When the reaction RhCl(CO)2* + Si* → Rh(CO)2* + SiCl* on Si-terminated MnP-type RhSi(011) (axes b < a < c) is calculated with rev-vdW-DF2, the d(Rh–Cl) at the transition state for the bond being cleaved is 2.68 Å, the r(Cl···Si) of the newly forming bond in the transition structure is 2.63 Å, the magnitude of the TS imaginary frequency with the slab atoms held fixed is 78 cm⁻¹, the q_Bader(ads) at the TS is -0.30 e and the ZPE difference between transition state and initial state is -0.01 eV.
We ran rev-vdW-DF2 on the surface step Al(C2H5)2* + RhCl(CO)2* → Al(C2H5)2Cl* + Rh(CO)2* on the Al/Rh-terminated (110) face of RhAl and found that its d(Rh–Cl) at the transition state for the bond being cleaved is 2.48 Å, its r(Al···Cl) of the newly forming bond in the transition structure is 3.75 Å, its magnitude of the TS imaginary frequency with the slab atoms held fixed is 26 cm⁻¹, its q_Bader(ads) at the TS is -0.63 e and its ZPE difference between transition state and initial state is -0.03 eV.
When the reaction RhCl(CO)2* → Rh(CO)2* + Cl* on Rh(111) precovered with 3.0 Cl per nm² (1.01 nm² cell) is calculated with rev-vdW-DF2, the d(Rh–Cl) at the transition state for the bond being cleaved is 4.36 Å, the magnitude of the TS imaginary frequency with the slab atoms held fixed is 56 cm⁻¹, the q_Bader(ads) at the TS is -0.59 e and the ZPE difference between transition state and initial state is -0.01 eV.